LAK on r²SCAN geometries predicts that an In atom (bonded to 5 O; 3.58 Å from the defect) at an O vacancy holding one H (charge -1; as H on metal; the missing O was bonded to 1 In and 3 Zn; nearest metals Zn at 1.9 Å, Zn at 2.1 Å, In at 2.3 Å, Zn at 2.4 Å and Zn at 2.8 Å) in amorphous indium zinc oxide with an atomic In:Zn ratio of 1:2 (remark: such values missed their lab check, which had only other elements; a learned potential made the glass; it may ionize in a larger cell; metals trap two of the electrons, and in HSE06 such forms are almost never as stable as charge +1; the sign means little, as η is near 1) has a quadrupole coupling constant C_Q of ¹¹⁵In of -164 MHz. HSE06 on r²SCAN geometries gives an O atom (bonded to 3 Ga at 1.83 to 1.92 Å) in Ga₂O₃ in the amorphous phase (defect-free, quenched sample 8) (remark: such values missed their lab check; a learned potential made the glass) a C_Q(¹⁷O) of 4.85 MHz. DFT (LDA) gives Hf₀.₅Zr₀.₅O₂ + 3.12 at.% Be (cation basis), orthorhombic Pbca, antipolar, with 1.56% of O sites empty to balance the dopant charge (clamped to the polar phase's (111) plane at -2% biaxial strain, in its own lowest orientation, one quasi-random Zr16Hf15BeO63 cell) (remark: not checked against measurements) an energy referenced to the polar Pca21 film of -14.3 meV per formula unit. rev-vdW-DF2 predicts that an adsorbed Nb 6-mer on clean rutile-type TiO₂(110) (lowest form found, unreacted with the surface) (remark: the same calculation in r2SCAN+rVV10 missed its lab check; rests on an intact structure that is metastable against reacting with the surface; the program warned about an electronic state; a cluster reacted with the surface in this method; depends on the slab's thickness) has an energy per metal atom referenced to the bulk phase of the metal of 1.25 eV, an average binding energy per atom of the supported cluster, free-atom reference (positive = bound) of 6.10 eV, a dissociation energy into adsorbed 4-atom and 2-atom clusters of 0.82 eV and a dissociation energy into adsorbed 3-atom and 3-atom clusters of 2.63 eV. r²SCAN on HSE06 geometries gives vanadium (V, which isn't a vacancy) on Si's site next to interstitial H in 4H-SiC (space group P63mc) (4H polytype, charge +1, spin 1/2, on the quasi-cubic site of Si, about C1 symmetry, nucleus: V with 1 H at 1.85 Å, 4 C at 1.89 to 2.19 Å and 3 Si at 2.55 to 2.62 Å, part of the defect and with the most spin) (remark: transition-metal guests' couplings missed their lab check; the orbital term is left out, and may be large) a ⁵¹V isotropic HFCC of -50.6 MHz and a dipolar ⁵¹V hyperfine coupling T (A∥ = a_iso + 2T) of -77.5 MHz. DFT-PBEsol predicts that the band of the Si-O stretch of OH bonded to Si (mixed with the motion of the slab's own bonds; one mode per cell) at the reacting site before the step O-MoCl4* + H2S → O-MoCl3(SH)* + HCl (earlier: MoCl5 binds at O-H and loses Cl as HCl) on α-cristobalite SiO2(101) with 4.9 single silanols per nm² (1.6 nm² cell) (remark: not checked against measurements) has an absolute IR intensity A per cell (E-field perpendicular to the surface) of 21 km/mol. DFT-r2SCAN gives the Σ3 (111) symmetric tilt grain boundary about the [1-10] axis in CsCl-type RuAl, with Mg substituting for Ru (1.62 solute atoms per nm²) (remark: not checked against measurements) a most-stable-site segregation energy, bulk RuAl same-site reference, negative when bound of -0.09 eV. r²SCAN molecular dynamics gives the recoil ejection of N from the surface of bare cubic TaN(100) (kick 50° from the outward normal at a random open azimuth to the N atom, which has 5 N-Ta bonds to the surface and is outermost, 0.77 nm² cell at 0 K, one trajectory after a recoil of 11.22 eV) a vertical rise Δz of N at 74.46 fs of 3.51 Å. r²SCAN ΔSCF on r²SCAN+rVV10 geometries predicts that an O atom (bonded to Ti of the surface; accepting an H bond from O) of reacted H2O2 (split into O (on Ti) and H2O (with no bond to the surface)) on fully NH-covered TiN(111), with NH on the N sites that continue the bulk lattice (coverage 1.08 per nm²) (remark: not checked against measurements; an idealized termination; other products may be lower) has an O 1s core-level shift relative to O bonded to H and O in gas-phase H₂O₂ (adsorbate-free surface's work function added) of -9.07 eV, an initial-state part of the O 1s shift (relative to O bonded to H and O in gaseous H2O2, after adding the adsorbate-free surface's work function) of -4.67 eV and a final-state (screening) part of the O 1s shift (relative to O bonded to H and O in gaseous H2O2, after adding the adsorbate-free surface's work function) of -4.40 eV. r²SCAN molecular dynamics predicts that the recoil ejection of Cl from the surface of (111)-oriented aluminum with 3.6 × 10¹⁴ chlorine atoms/cm² added to its bare surface (kick along the outward normal to the Cl atom, which has 1 Cl-Al bond to the surface and is outermost, 0.83 nm² cell at 0 K, one trajectory after a recoil of 4.139 eV, the departing fragment being the kicked atoms with any ligands that hung on them, less any that have broken away) has a peak force opposing the fragment's departure of 2.50 eV/Å and an elevation gain of the outgoing fragment where the pull-back force peaks of 1.83 Å. r²SCAN+rVV10 gives a short-circuited TiN(111)/ZrO₂(001)/TiN(111) capacitor with a polar Pca2_1 film and Ti-terminated electrodes (8 cation planes thick, rock-salt TiN strained to fit the film, abrupt single-domain model, polarization counted from cubic fluorite, with 1/2 O removed and 1/2 N added for each outermost cation at its top interface, polarized toward the top interface, at the interface that the polarization points toward) (remark: not checked against measurements; the film reconstructed here) an interplanar distance from the film's interfacial cation layer to the nearest electrode plane of 2.58 Å, a corrugation of the electrode plane nearest the film of 0.18 Å, a Bader charge per unit area of the electrode half nearer the interface of 6.52 e/nm², a mean Bader charge q_Bader of the film's outermost N of -1.82 e, a mean Bader charge q_Bader of the film's outermost O of -1.39 e and a Δz_max of the film's N beyond its outermost cations of 1.27 Å. DFT-HSE06 predicts that Zn on Al's site next to a vacancy of Al in wurtzite AlN (space group P63mc) (charge 0, spin 1, about Cs symmetry, nucleus: Al with 4 N at 1.84 to 1.89 Å, 1.89 Å from the atom with the most spin, mean of 2 alike) (remark: the ground state is unsure; may be spin-contaminated; the isotropic part lacks core polarization) has an isotropic hyperfine parameter a for ²⁷Al of -14.2 MHz and an axial part b of the aluminum-27 hyperfine interaction (A∥ = A_iso + 2b) of 0.62 MHz.